{"compound": "Zn4SeS3Br4", "space_group": "P1, #1", "method": "DFT (PBEsol)", "transverse acoustic velocity vT in polycrystalline form [km/s]": 1.708, "elastic Debye temperature θD [K]": 194.8}
{"compound": "La2NiZn", "space_group": "Amm2", "method": "DFT (PBEsol)", "transverse acoustic velocity vT in polycrystalline form [km/s]": 1.001, "elastic Debye temperature θD [K]": 117.2}
{"compound": "magnesium metagermanate", "space_group": "C2/m, #12", "experiment": "MgGeO3 (ilmenite structure, R-3): transverse speed of sound 4.21 km/s (polycrystal)", "method": "DFT (PBEsol)", "transverse acoustic velocity vT in polycrystalline form [km/s]": 4.008, "elastic Debye temperature θD [K]": 598.9}
{"compound": "lithium metathiogermanate", "space_group": "Imm2, #44", "method": "DFT (PBEsol)", "transverse acoustic velocity vT in polycrystalline form [km/s]": 2.135, "elastic Debye temperature θD [K]": 264.6}